{"compound": "Zr6N2O", "space_group": "Pnnm", "system": "(001) surface, 9.7 Å film", "method": "HISS", "work function [eV]": 2.80}
{"compound": "Cu-Al compound Cu7Al3", "space_group": "C2/m", "system": "(100)-oriented surface, 12.8 Å film", "method": "HISS", "density of states within about 0.2 eV of the Fermi level [states/eV per atom]": 0.257}